Computed values

Calculations on As2Cs4S5 (#8) with r²SCAN+rVV10 shifted to the HSE06 gap yield a refractive index at 589 nm for light polarized at 10° to a of 1.94, an index of refraction for b-polarized light (589 nm) of 2.12 and a n(589 nm) nearly ⊥ ab of 2.15. With r2SCAN meta-GGA, we obtain for Bi2NbO5F (Pca21) an EFG tensor eigenvalue V_zz for Nb of 9.01 ×10²¹ V/m², a η_Q(Nb) of 0.33, a Nb quadrupolar coupling constant C_Q (absolute value) of 69.7 MHz, a highest zero-field quadrupole resonance frequency of the Nb nuclei of 11.5 MHz, an EFG tensor eigenvalue V_zz for F of 1.87 ×10²¹ V/m² and a η_Q(F) of 0.43. With r2SCAN meta-GGA, we obtain for As3BiLa2Ni4 (#115) an EFG tensor eigenvalue V_zz for La of 3.69 ×10²¹ V/m², a η_Q(La) of 0.19, a La quadrupolar coupling constant C_Q (absolute value) of 18.4 MHz, a highest zero-field quadrupole resonance frequency of the La nuclei of 3.93 MHz, an EFG tensor eigenvalue V_zz for Bi of -54.9 ×10²¹ V/m² and a η_Q(Bi) of 0.00. Calculations on Sc4MgAg (P4/mmm) with r2SCAN meta-GGA yield a bulk modulus B of 60 GPa. With r2SCAN meta-GGA, we obtain for Mg3Ir2Si3 (Pnma) a ħω_p of 2.45 eV, a Fermi velocity v_F (rms) of 3.76 ×10⁵ m/s, a product of electrical resistivity ρ and carrier mean free path λ of 33.8 ×10⁻¹⁶ Ω m², a lowest free-carrier plasma energy of 1.67 eV, an ω_p,max of 2.93 eV and a product of resistivity and electron mean free path along the most favourable axis of 26.3 ×10⁻¹⁶ Ω m². Calculations on CaI8Li6 (#225) with r²SCAN+rVV10 yield an average Bader charge of Li of 0.91 e, an average Bader charge of Ca of 1.50 e and an average Bader charge of I of -0.87 e. With r2SCAN meta-GGA, we obtain for BaCu3S3 (#148) an occupation n_5p per Ba atom of 6.0, a mean energy of the filled barium 5p states measured from the Fermi level of -13.18 eV, an occupation n_3d per Cu atom of 9.7, a mean energy of the filled copper 3d states measured from the Fermi level of -2.18 eV, an occupation n_3p per S atom of 5.1 and a mean energy of the filled sulfur 3p states measured from the Fermi level of -3.59 eV. Calculations on LaPtSb (#194) with r²SCAN+rVV10 yield a mean atomic volume of 25 Å^3/atom.